First-principles data

Q: What does a mean-field microkinetic model on rev-vdW-DF2 (worse than guessing on published processes) give for thermal ALD of Ru on Ru(0001) from Ru(CH3)Cp(CO)2, then HI, then H2 (doses: 10 Pa for 2 s then 100 Pa for 10 s then 100 Pa for 10 s, with 5 s purges) (remark: this model missed its lab check; the model has no sink for the precursor's carbon, so any that stays limits growth; no growth of Ru, with solid C favoured; that may be false, as this functional puts deposition too far uphill; not yet steady)?
A: The net Ru deposition per ALD cycle at 100 °C is 0.00 atoms/nm².

Task: estimate the a mean-field microkinetic model on rev-vdW-DF2 (worse than guessing on published processes) result for thermal ALD of RuSi on Ru/Si-terminated CsCl-type RuSi(110) from RuF5, then Si2H6 (doses: 10 Pa for 2 s then 100 Pa for 10 s, with 5 s purges) (remark: this model missed its lab check; saturation is unsure, as dense layers rebuild the surface; self-limited growth; the outcome rests on a by-product's vapour pressure, which is very unsure).
Answer: net Ru deposition per ALD cycle at 100 °C 4.2 atoms/nm² and net Si deposition per ALD cycle at 100 °C 4.8 atoms/nm²